Computed values

ωB97M-V//ωB97X-D3(BJ) predicts that gaseous Cr(CO)4(PH3) (name: tetracarbonyl(phosphine)chromium) has a contribution of chromium 3d atomic orbitals to the molecular orbital that loses an electron on vertical ionization of 74 %, a contribution of oxygen 2p atomic orbitals to the molecular orbital that loses an electron on vertical ionization of 13 %, a contribution of carbon 2p atomic orbitals to the molecular orbital that loses an electron on vertical ionization of 8 % and a root-mean-square radius of the orbital emptied on vertical ionisation of 1.6 Å.